AlMg2Pd (space group #123), [100] axis strained uniaxially by -2.4% by r2SCAN -> lattice parameter c 4.133 Å, volumetric mass density 4.510 g/cm3, average nearest-neighbour interatomic distance 2.848 Å, distance from palladium to the closest atom in its first coordination shell 2.848 Å, largest Pd–ligand distance in the first coordination shell 2.910 Å, ⟨ε⊥⟩ 1.055 %
P4Se3 (space group #166) by r2SCAN+rVV10 (remark: doubtful: two programs disagree under rev-vdW-DF2) -> lattice parameter c 39.98 Å
AgCo7Ta4 (space group #166), [1-100] axis strained uniaxially by -3% by r2SCAN -> lattice parameter c 24.97 Å, volumetric mass density 12.90 g/cm3, average nearest-neighbour interatomic distance 2.475 Å, distance from cobalt to the closest atom in its first coordination shell 2.319 Å, largest Co–ligand distance in the first coordination shell 2.560 Å, ⟨ε⊥⟩ 1.118 %
Co2CrNPd (space group #123) by r2SCAN (remark: doubtful: two programs disagree under PBEsol) -> lattice parameter c 3.935 Å, distance from chromium to the closest atom in its first coordination shell 1.967 Å, largest Cr–ligand distance in the first coordination shell 1.967 Å
Al5Pt2Ti (space group #139), [100] axis strained uniaxially by -1.2% by r2SCAN -> lattice parameter c 14.93 Å, volumetric mass density 7.908 g/cm3, average nearest-neighbour interatomic distance 2.596 Å, distance from platinum to the closest atom in its first coordination shell 2.518 Å, largest Pt–ligand distance in the first coordination shell 2.871 Å, ⟨ε⊥⟩ 0.312 %
NTi2Zn (space group #166), [1-100] axis strained uniaxially by +0.8% by r2SCAN -> lattice parameter c 19.93 Å, volumetric mass density 5.585 g/cm3, average nearest-neighbour interatomic distance 2.252 Å, distance from titanium to the closest atom in its first coordination shell 2.074 Å, largest Ti–ligand distance in the first coordination shell 2.084 Å, ⟨ε⊥⟩ -0.191 %
F6LiNa2 (space group #150) by r2SCAN (remark: doubtful: two programs disagree under PBEsol) -> lattice parameter c 3.339 Å
PdPt5Ta4 (space group #123), [100] axis strained uniaxially by +3% by r2SCAN -> lattice parameter c 19.99 Å, volumetric mass density 18.55 g/cm3, average nearest-neighbour interatomic distance 2.784 Å, distance from palladium to the closest atom in its first coordination shell 2.794 Å, largest Pd–ligand distance in the first coordination shell 2.894 Å, ⟨ε⊥⟩ -0.861 %
In2PdPt3 (space group #123) by PBEsol (remark: doubtful) -> lattice parameter c 11.10 Å
Ca2LiO6Ru (space group #87), [110] axis strained uniaxially by -0.8% by r2SCAN -> lattice parameter c 7.922 Å, volumetric mass density 4.311 g/cm3, average nearest-neighbour interatomic distance 1.988 Å, distance from calcium to the closest atom in its first coordination shell 2.400 Å, largest Ca–ligand distance in the first coordination shell 2.632 Å, ⟨ε⊥⟩ 0.228 %
Mn4Co5 (space group I4/mmm), +1.2% uniaxial strain along [100] by r2SCAN -> lattice parameter c 2.865 Å, volumetric mass density 7.777 g/cm3, average nearest-neighbour interatomic distance 2.437 Å, distance from cobalt to the closest atom in its first coordination shell 2.426 Å, largest Co–ligand distance in the first coordination shell 2.566 Å, ⟨ε⊥⟩ -0.403 %
CuMgSe4Zn2 (space group #121), [100] axis strained uniaxially by +2% by r2SCAN -> lattice parameter c 11.48 Å, volumetric mass density 4.813 g/cm3, average nearest-neighbour interatomic distance 2.433 Å, distance from copper to the closest atom in its first coordination shell 2.399 Å, largest Cu–ligand distance in the first coordination shell 2.399 Å, ⟨ε⊥⟩ -0.865 %